MoTlLiBr6 (space group P-3) by HSE -> calculated E_gap 0.88 eV
L21 InCu2Tm by r²SCAN -> absorption cross section per unit volume of a small sphere in water from 400 to 700 nm 17 μm²/μm³, absorption cross section per unit volume of a small sphere in water from 700 to 1350 nm 6.3 μm²/μm³
NaCuPd2F8 (space group P-1) by r²SCAN -> shortest Cu–F distance 1.93 Å, shortest Pd–F distance 1.95 Å, shortest Na–F distance 2.20 Å
GaAu14Mg (space group P4/mmm) by r²SCAN -> real part ε1 of the complex permittivity for 633 nm light -11, absorptive part ε2 of the complex permittivity for 633 nm light 5.6
Fe8Ir (space group I4/mmm) by r²SCAN -> electron occupation of the 3d subshell per iron atom 6.7, occupied Fe 3d band center relative to the Fermi level -2.48 eV, electron occupation of the 5d subshell per iridium atom 8.1, occupied Ir 5d band center relative to the Fermi level -3.35 eV
CuFeSc2C (space group P4/mmm) by r²SCAN -> real part ε1 of the complex permittivity for 633 nm light 3.9, absorptive part ε2 of the complex permittivity for 633 nm light 13
ReTbBa2O6 (space group Fm-3m) by r²SCAN (remark: 4f moments left out) -> logarithmic volume derivative of the magnetic moment 0.39, bulk modulus (K) 155 GPa
Au4AgV (space group Pmmm) by r²SCAN -> dNN(Au–Au) 2.81 Å, shortest V–Au distance 2.81 Å, shortest Ag–Au distance 2.86 Å
LiThNSe (space group R-3m) by r²SCAN -> calculated min. direct gap (incl. SOC) 2.23 eV
Sn4Cu3IrCa2 (space group P-4m2) by r²SCAN -> atomic volume 21.2 Å^3/atom
TiFe6Ge (space group P4/mmm) by r²SCAN -> mean Ti Bader volume 9.4 Å3, mean Fe Bader volume 12.4 Å3, mean Ge Bader volume 15.0 Å3
TiMn4Sn (space group F-43m) by r²SCAN -> incompressibility 57 GPa
CuSrKBr5 (space group C2/c) by r2SCAN+U+rVV10 -> electron occupation of the 3p subshell per potassium atom 6.0, barycentre of the filled part of the K 3p band referenced to the valence band edge Ev -11.94 eV, electron occupation of the 3d subshell per copper atom 9.4, barycentre of the filled part of the Cu 3d band referenced to the valence band edge Ev -3.21 eV, electron occupation of the 4p subshell per bromine atom 5.7, barycentre of the filled part of the Br 4p band referenced to the valence band edge Ev -1.11 eV
MoZrO5 (space group C2/c) by r²SCAN -> elastic tensor component C11 168 GPa, elastic tensor component C12 21.6 GPa, elastic tensor component C13 69.5 GPa, elastic tensor component C22 17.7 GPa, elastic tensor component C23 3.9 GPa, elastic tensor component C33 155 GPa
ULiF5 (space group I4_1/a) by r2SCAN+U -> spontaneous magnetization 0.26 T
FeY3Ge3 (space group C2/m) by r²SCAN -> electron occupation of the 4d subshell per yttrium atom 2.1, occupied Y 4d band center relative to the Fermi level -2.08 eV, electron occupation of the 3d subshell per iron atom 6.7, occupied Fe 3d band center relative to the Fermi level -2.53 eV, electron occupation of the 4s subshell per germanium atom 1.4, occupied Ge 4s band center relative to the Fermi level -8.73 eV
Cs2Rb2BeSb2 (space group R-3m) by r2SCAN+rVV10 shifted to the HSE06 gap -> refractive index for 589 nm light polarised normal to the c axis 2.50, refractive index n in the crystallographic c direction at λ = 589 nm 3.41
Al4Ag5Ca2 (space group Fmmm) by r²SCAN -> average QTAIM charge of Ca 1.41 e, average QTAIM charge of Ag -1.22 e, average QTAIM charge of Al 0.82 e
SnBa5S6 (space group C2/m) by r2SCAN+rVV10 -> band gap pressure coefficient -93.1 meV/GPa, calculated derivative of the band gap with respect to ln V 4.50 eV, calculated dE_g^dir/d ln V 4.30 eV, bulk modulus (K) 48.3 GPa
Mg4Au5In (space group P4/mmm) by r²SCAN -> atomic volume 18.0 Å^3/atom
CrCuBaF7 (space group Cc) by r2SCAN+U -> c-axis hole effective mass 4.2 mₑ
WCo2Rh (space group Amm2) by r²SCAN -> density of electronic states at εF 0.51 per eV per atom
LaMg6In6 (space group Immm) by r²SCAN -> real part ε1 of the complex permittivity for 633 nm light -18, absorptive part ε2 of the complex permittivity for 633 nm light 29
La4S7 (space group I-42m) by r²SCAN -> electron occupation of the 5d subshell per lanthanum atom 1.7, electron occupation of the 4f subshell per lanthanum atom 0.2, occupied La 4f band center relative to the Fermi level -2.20 eV, electron occupation of the 3p subshell per sulfur atom 4.6, occupied S 3p band center relative to the Fermi level -2.71 eV